Computed values

r2SCAN + transition-state theory with a kT/h prefactor gives a Ga dangling bond with two As and one O back-bond near the Al2O3/Ga-terminated GaAs(001) interface (0.8 Å into the GaAs from interface 1, the upper cation-terminated (001) face of GaAs against Al2O3, total charge +1, reaction: Ga-H + H in a bond of the channel → bare Ga + H2) (remark: one path at one site in one model; the bonds that change differ from those named; the reactants have a lower arrangement; not checked against measurements) a log10(k_forward [s⁻¹]), ZPE included, at 125 °C of 3.3 and a log10(k_forward [s⁻¹]), ZPE included, at 400 °C of 7.4.

HISS + transition-state theory with a kT/h prefactor gives an O vacancy near the interface of amorphous HfO2 on amorphous Al2O3 (0.9 Å into the amorphous Al2O3 from interface 1, total charge 0, reaction: the O vacancy + H2 → 2 H on its cations) (remark: one path at one site in one model; not checked against measurements) a log10(k_forward [s⁻¹]), ZPE included, at 125 °C of 10.6 and a log10(k_forward [s⁻¹]), ZPE included, at 400 °C of 11.8.

scalar-relativistic LDA gives an isolated neutral Sr–Sn atom pair (lowest-energy state found, with respect to the isolated atoms) (remark: not checked against measurements) a pair potential V(r) at r = 0.7 Å of 954.1 eV, a pair potential V(r) at r = 0.8 Å of 574.7 eV, a pair potential V(r) at r = 0.9 Å of 354.8 eV, a pair potential V(r) at r = 1 Å of 227.8 eV, a pair potential V(r) at r = 1.1 Å of 151.3 eV and a pair potential V(r) at r = 1.2 Å of 102.7 eV.

PBEsol ΔSCF on r2SCAN+rVV10 geometries gives a Ge atom (bonded to 2 Cl, and to O of the surface) of intact adsorbed GeCl2 on α-cristobalite SiO2(101) with 4.9 Q³ silanols/nm² (0.61 nm⁻² coverage) (remark: its lab check passed, but had no case like this; a 3p hole stands in for the 3d one) an EB(Ge 3d5/2) (adsorbate-free surface E_vac = 0, calibrated to one experimental line) of 37.24 eV.

a collision-limit estimate on ωB97M-V//PBE0-D3(BJ) gives the gas-phase reaction W(NEt2)6 → W(NEt2)5 + NEt2 (remark: not checked against measurements) an upper-limit estimate of log10(k∞ / s⁻¹) at T = 200 °C of 5.8, an upper-limit estimate of log10(k∞ / s⁻¹) at T = 300 °C of 8.7 and an upper-limit estimate of log10(k∞ / s⁻¹) at T = 400 °C of 10.7.

r2SCAN+rVV10 predicts that the etch step *ReCl3 + *Cl → ReCl4(g) (the Re is an adatom, and takes Cl from the terrace) on Re(0001) with 3.8×10¹⁴ Cl/cm² on its terrace (1.05 nm² surface cell) (remark: not checked against measurements; a higher saddle may lie on the way; a structure isn't fully relaxed; the path was followed in a higher electronic state) has an activation barrier of 0.76 eV and a transition-state energy relative to the adsorbed products of 0.33 eV.

PBEsol predicts that monoclinic (P21/c) Hf0.5Zr0.5O2 with Sb on 6.25% of the cation sites and compensating vacancies on 1.56% of the O sites (stress-free, one quasi-random Hf15Zr15Sb2O63 cell) has a mean static dielectric constant at fixed strain of 20.6, a minimum principal value of the static relative permittivity tensor at fixed strain of 17.5, a middle eigenvalue of the static dielectric tensor at fixed strain of 21.5 and a largest eigenvalue of the static dielectric tensor at fixed strain of 22.8.

r2SCAN+rVV10 predicts that Mg-Si co-doped wurtzite AlN with 8.33% Mg and 8.33% Si on the cation sites ((0001) film, εxx = εyy = -3%, single SQS cell (Al40Mg4Si4N48)) has an effective coordination number around N of 3.8 and an average length of bonds to N of 1.853 angstrom.

r2SCAN gives a rhodium-on-nickel substitution (RhNi) in NiAl (nickel monoaluminide) (space group Pm-3m) (chemical potentials bounded by the elemental phases or spontaneous vacancy formation, competing compounds not considered) (remark: not checked against measurements) a heat of solution of bulk rhodium at the Ni-rich limit of -0.71 eV and a heat of solution of bulk rhodium at the Al-rich limit of -1.77 eV.

r2SCAN predicts that interstitial O in amorphous In-Ga oxide (In:Ga = 2:1) (at a site where it rests at charge 0 as a peroxide ion, with O bonded to In at 2.15 Å, In at 2.15 Å, and O bonded to Ga at 1.93 Å, In at 2.30 Å) (remark: a learned potential made the glass; not checked against measurements, and a related check on crystals missed; the RPA puts such levels lower in energy; one site in one model) has a (0/2-) transition level below the conduction band of 0.38 eV.

HSE06 on r2SCAN geometries predicts that an O atom (bonded to 1 In, 1 Ga and 1 Zn; 2.99 Å from the defect) at an O vacancy (charge +2; the missing O was bonded to 1 In, 1 Ga and 2 Zn; nearest metals Zn at 1.9 Å, In at 2.4 Å, Zn at 2.8 Å, Ga at 2.8 Å and Ga at 3.6 Å) in amorphous In-Ga-Zn oxide (In:Ga:Zn = 2:1:1) (remark: such values missed their lab check; a learned potential made the glass; includes a lasting rearrangement of the glass) has a C_Q(¹⁷O) of 5.70 MHz.

r2SCAN gives wurtzite AlN alloyed with Sc at 41.7% of the cation sites (film orientation (0001), biaxial strain -2%, one Al28Sc20N48 SQS, switching path: uniform, via layered hexagonal) a spontaneous polarisation along c, taken as half the switched charge of 118.2 μC/cm2.

r2SCAN+rVV10 predicts that a freestanding ZrO2 membrane with (-111) faces and 5 cation layers, derived from the monoclinic P21/c polymorph (-1.5% equibiaxial strain, adsorbate-free) (remark: not checked against measurements) has an in-plane stress along the 6.66 Å cell edge in the bulk crystal at the same strain (tensile positive) of -6.00 GPa, an in-plane σ_bulk perpendicular to the 6.66 Å cell edge at the same strain (σ > 0 in tension) of -7.05 GPa, an absolute off-diagonal in-plane stress σxy of the equally strained bulk crystal (x ∥ 6.66 Å lattice vector) of 0.86 GPa, a surface stress component parallel to the 6.66 Å lattice vector (positive = tensile) of 3.51 N/m, a surface stress ⊥ 6.66 Å cell edge (+ tensile, − compressive) of 2.20 N/m and an absolute off-diagonal component of the surface stress tensor, with one axis along the 6.66 Å cell edge of 0.14 N/m.

PBEsol ΔSCF on r2SCAN+rVV10 geometries predicts that an N atom (in NH2; bonded to 2 H, and to 2 Mo of the surface) of the adsorbed product of the step NH3 → NH2* + H* (NH3 dissociates at a bond to H) on Mo(110) surface with a 1/2 ML (2×1) oxygen overlayer in threefold sites (0.89 nm⁻² coverage) (remark: the product may have lower forms) has a N 1s core-level binding energy relative to EF (calibrated against one experimental peak) of 398.14 eV.

PBEsol gives the band of the bend of OH bonded to two Zn (the 2nd highest in wavenumber of 3 such; one mode per cell) on InGaZnO4 (amorphous, surface OH: 6.9 nm⁻²) (cell area 1.2 nm²) (remark: such values missed their lab check in r2SCAN+rVV10; one small patch, and a learned potential made the glass) a harmonic frequency of 687 cm⁻¹.

harmonic transition-state theory on optB88-vdW//rev-vdW-DF2 predicts that the reaction Ru(dmpd)2* → Ru(CH3C(CH)CHC(CH2)CH3)(dmpd)* + H* on Ru(0001) (dmpd: 2,4-dimethylpentadienyl) (remark: the same calculation in rev-vdW-DF2 missed its lab check on barriers; the barrier may be too low, as DFT didn't follow the whole path; no saddle, as the path falls straight to the products) has a decadic logarithm of the forward rate coefficient in s⁻¹ at 200 °C of 13.0, a decadic logarithm of the forward rate coefficient in s⁻¹ at 300 °C of 13.0, a decadic logarithm of the forward rate coefficient in s⁻¹ at 400 °C of 13.0, a log10 kb (s⁻¹ per site, unit coverages) at 300 °C of -15.1 and a common logarithm of the reaction probability per molecule striking the surface from the gas at 300 °C of 0.0.

CCSD(T)//ωB97X-D3(BJ) gives the gas-phase ligand exchange SiH2I2 + AlCl3 → SiHClI2 + AlHCl2 (remark: not checked against measurements) a reaction enthalpy ΔHr (298 K) of 60.1 kJ mol⁻¹.

r2SCAN+rVV10 gives one Zn adatom on unsupported graphene with a hexagonal hexavacancy, one whole carbon ring taken out (remark: this method missed its lab check) an adsorption energy at the most stable site, relative to the isolated atom (positive = bound) of 3.62 eV, a formation energy at the most stable site, referenced to bulk Zn of -1.93 eV and a most favorable site energy, adatom on the perfect sheet as reference of -3.47 eV.

DD-PBE0 on HSE06 geometries predicts that a boron-site vacancy (VB) in zinc-blende boron nitride (charge -2, spin 1/2, about C3v symmetry, nucleus: N with 4 B at 1.56 to 1.59 Å, 2.44 Å from the atom with the most spin, mean of 3 alike) has an isotropic part of the nitrogen-14 hyperfine tensor of 8.25 MHz, a dipolar hyperfine coupling T of ¹⁴N (A∥ = A_iso + 2T) of 2.54 MHz, a ¹⁴N nuclear quadrupole coupling constant of 0.09 MHz and a Voronoi spin population of the atom of 0.040 electrons.

PBE0-D3(BJ) gives the gas-phase reaction WF5(NHMe) → WF5 + NHMe a r(W-N), leaving ligand, reactant geometry of 1.924 angstrom, a total WMBO to the leaving ligand of 1.13, a reciprocal of the compliance constant of the bond that breaks of 421 N/m, a Bader fragment charge of the leaving ligand before dissociation of -0.27 e and an electronic bond dissociation energy without fragment relaxation of 421 kJ mol⁻¹.

r2SCAN+rVV10 with PBEsol's Born charges and ε∞ gives perovskite SrTiO3 with 2 Ta substituting for Ti and 1 Sr vacancy per 4 formula units (lowest-energy configuration found, zero stress, space group C2, pseudocubic axes a ≤ b ≤ c, single-domain response at 0 K and constant strain) (remark: this method missed its lab check; a very soft mode makes the permittivity uncertain along one axis; the cell is polar, so this may be a frozen ferroelectric's response; its symmetry isn't settled; omits the quantum motion that keeps real SrTiO3 non-polar) an average static permittivity ⟨εs⟩ of 261, a static εr (E ∥ a) of 382, a static dielectric tensor component εbb of 184 and a static k value in the c direction of 216.

RPBE on r2SCAN geometries predicts that an extra In atom in amorphous TaN (relaxed from the largest voids, mean over sites) (remark: the same calculation in r2SCAN missed its lab check; a learned potential made the glass; single hops understate the barrier to diffusion) has a minimum migration energy for one hop of 3.21 eV and a solution energy at the saddle point of the lowest-barrier hop, relative to bulk In of 5.24 eV.

PBE0-D3(BJ)//ωB97X-D3(BJ) predicts that the appearance of F⁺ from gaseous CFClI under electron impact (co-products: CClI + 2 e⁻) (remark: not checked against measurements) has a thermodynamic threshold energy at 0 K of 21.84 eV.

HSE06 on r2SCAN+rVV10 geometries predicts that wurtzite GaN alloyed with In at 33.3% of the cation sites (0 GPa, one Ga32In16N48 quasirandom supercell, spatially uniform +P to −P switching through P6_3/mmc) (remark: not checked against measurements) has a polarization reversal barrier of 428.8 meV per formula unit.